Computed values

Bi2NiHfO6 in P21/c / r2SCAN+U / magnitude of the Ni spin magnetic moment with spin-orbit coupling 1.72 μB